{"compound": "monoclinic Sn₂CrSr₃O₉", "space_group": "C2/m, monoclinic", "method": "r2SCAN+U", "slope of Eg versus pressure [meV/GPa]": 4.0, "theoretical V(dE_g/dV) [eV]": -0.68, "theoretical slope of the minimum direct gap vs. ln(V/V0) [eV]": -0.70, "d(log moment)/d(log volume)": 0.47, "bulk modulus of elasticity [GPa]": 171}